bare Rh(111), surface Rh atom (bonded to 9 Rh, and to Ru of the adsorbate; level with the adsorbate-free surface's top heavy atom) beside intact adsorbed RuO4, coverage 1.01 per nm² by r2SCAN ΔSCF on r2SCAN+rVV10 geometries (remark: its lab check passed, but had no case like this; partly dissociated, with a bond stretched by over 18%; at best metastable, as a reacted form is lower) → core-level Rh 3d5/2 binding energy (from the Fermi level, calibrated to one measured line) 307.08 eV, core-level Rh 3d5/2 binding-energy shift (relative to the substrate's own line) -0.14 eV, initial-state part of the Rh 3d5/2 shift (relative to the substrate's own line) -0.34 eV, final-state (screening) part of the Rh 3d5/2 shift (relative to the substrate's own line) 0.20 eV